{"compound": "α-cristobalite SiO2(101) at a hydroxyl coverage of 4.9 nm⁻² (one OH per silanol Si)", "system": "reaction O-H* + SnBr4 → O-SnBr3* + HBr (first ligand exchange), 1.63 nm² cell", "method": "rev-vdW-DF2//r2SCAN+rVV10", "remark": "r2SCAN+rVV10 missed its lab check on barriers", "activation barrier (from the adsorbed state) [eV]": 0.77, "transition-state energy (relative to the separated reactants) [eV]": 0.25, "reverse barrier (from the adsorbed products) [eV]": 0.23, "overall barrier (largest rise from any state to a later one, desorption included) [eV]": 1.03}